Simulation summary

Within DFT (PBEsol), LiZrNiIn (P-43m) is found to have a calculated band gap of 0.00 eV.